formula & case & theory & remark & He kinetic energy after reflection [eV] & percentage of initial kinetic energy retained by the reflected helium [%] \\
\hline
bare (100) face of W & one impact of a neutral 15 eV He atom, incident along the normal, on a line that passes 0.53 Å from W at the top and 1.73 Å from W 1.5 Å below the top, slab at 0 K & r2SCAN molecular dynamics & not checked against measurements; the error in the total energy is over a tenth of the energy lost; one trajectory, not a mean & 14.22 & 94.8 \\